A (11-20)-oriented surface of rhombohedral Al3InP2As2 (R3m, no. 160) (10.0 Å thick film) was studied in rev-vdW-DF2, where its calculated band gap equals 1.02 eV. Within GLLB-SC, tetragonal Zn2HgMgTe4 (I-42m, no. 121) is found to have a calculated band gap of 1.72 eV. A (100)-oriented surface of tetragonal CuIr2Ta (I4/mmm, no. 139) (4.0 Å thick film) was studied in rev-vdW-DF2, where its calculated band gap equals 0.00 eV. Within LDA, a (100)-oriented surface of orthorhombic Ta2Si (Pnma, no. 62) (16.8 Å thick film) is found to have a calculated band gap of 0.00 eV. Experimentally, bulk Ta2Si (I4/mcm) has a band gap of 0 eV (metallic, no gap). Cs2Tl3Br5 (C2/m) was studied in HSE06, where its calculated band gap equals 3.79 eV. Within HSE06, a (110) film of TiAg2Al (about 8 Å thick, with Ta for the outermost Ti) is found to have a calculated band gap of 0.00 eV. orthorhombic RhAsS (Pca21, no. 29) was studied in LDA, where its calculated band gap equals 1.13 eV. Experimentally, RhAsS (phase not stated) has a band gap of 1.2 eV. monoclinic GaBaF5 (C2/c, no. 15) was studied in HSE06, where its calculated band gap equals 8.24 eV. Within PBEsol+DMFT, triclinic Ni4Cu2Pt (P-1, no. 2) is found to have a calculated band gap of 0.00 eV. orthorhombic InCu4 (Imma, no. 74) was studied in HISS, where its calculated band gap equals 0.00 eV. Within HSE12, a (110)-oriented surface of tetragonal Al4ScY5 (P4/mmm, no. 123) (5.0 Å thick film) is found to have a calculated band gap of 0.00 eV. The (100) surface of Y2Zn2Al (P4/mbm) (10.4 Å film) was studied in WC, where its calculated band gap equals 0.00 eV.